DFT results

| Formula | Symmetry | Case | Method | Remark | Result |
|---|---|---|---|---|---|
| Hf0.5Zr0.5O2:Lu (Pca2₁, 18.8% cation-site substitution, 4.69% of O sites vacant for charge balance) | - | stress-free, one Hf13Zr13Lu6O61 SQS, monodomain, 1 = long axis, 3 = polarization direction with fluorite as the nonpolar reference | HSE | not checked against measurements; the polar phase is strongly distorted | stress-form piezoelectric constant (e33) -0.26 C/m2; stress-form piezoelectric constant (e31) -0.11 C/m2; stress-form piezoelectric constant (e32) -0.53 C/m2; stress-form piezoelectric constant (e15) 0.16 C/m2; stress-form piezoelectric constant (e24) 0.70 C/m2 |
| perovskite GaNdO3 | - | - | r²SCAN+rVV10 with PBEsol's Born charges and ε∞ | - | static dielectric constant κ (at 0 K) 20.3 |
| Ca-Si co-doped wurtzite AlN with 8.33% Ca and 8.33% Si on the cation sites | - | (0001) epitaxial film, -2% biaxial strain, alloy modeled by one Al40Ca4Si4N48 SQS | DFT-LDA | the same calculation in r2SCAN+rVV10 missed its lab check | ε_xx^∞ (x ⊥ c) 4.61; high-frequency dielectric constant parallel to the c axis 4.86 |
| wurtzite GaN | P63mc | Si on Ga's site, charge +1, no free-carrier scattering, 1e20 defects/cm³, averaged over directions | HSE06 (partly with r²SCAN force constants) + T-matrix and Boltzmann transport | the same calculation in r2SCAN missed its lab check on dopants that give free carriers; the defect's scattering is probably a little low | thermal conductivity (lattice part, 200 K) 268 W m⁻¹ K⁻¹; thermal conductivity (lattice part, 400 K) 121 W m⁻¹ K⁻¹; thermal conductivity (lattice part, 600 K) 80.3 W m⁻¹ K⁻¹ |